Computed values

[r²SCAN+rVV10] CsLiInBr3 (P21/m): effective mass of electrons at an angle of 3° to the crystallographic a axis = 0.75 m0, effective mass of electrons along the crystallographic b axis = 0.99 m0, electron effective mass m_e* at 3° from the (001) normal = 2.4 m0
[r²SCAN+rVV10] ordered Rb0.5Na0.5GaCl4 (R-3): effective mass of electrons in the (001) plane = 0.55 m0, conduction-band effective mass along c = 0.67 m0
[r2SCAN meta-GGA] Na2BePH (P21/m): effective mass of electrons along the crystallographic b axis = 0.33 m0, conduction-band effective mass along c = 0.33 m0, m_e* (⊥ bc) = 17 m0
[r²SCAN+rVV10] InBr2Cl (C2): electron effective mass along a direction 8° from [101] = 0.39 m0, electron effective mass along a direction 8° from [10−1] = 0.48 m0, effective mass of electrons along the crystallographic b axis = 0.53 m0
[r²SCAN+rVV10] KTlHgS2 (P2/c): effective mass of electrons along the crystallographic b axis = 0.35 m0, electron effective mass m_e* at 15° from the (001) normal = 0.38 m0, effective mass of electrons at an angle of 15° to the crystallographic a axis = 1.2 m0
[r²SCAN+rVV10] ordered CuIn0.5Ga0.5Te2 (I-42m): effective mass of electrons in the (001) plane = 0.16 m0, conduction-band effective mass along c = 0.20 m0
[r²SCAN+rVV10] Rb2K2HgP2 (R-3m): effective mass of electrons in the (001) plane = 0.35 m0, conduction-band effective mass along c = 0.28 m0
[r2SCAN meta-GGA] scheelite-type HfSiO4: effective mass of electrons in the (001) plane = 4.0 m0, conduction-band effective mass along c = 15 m0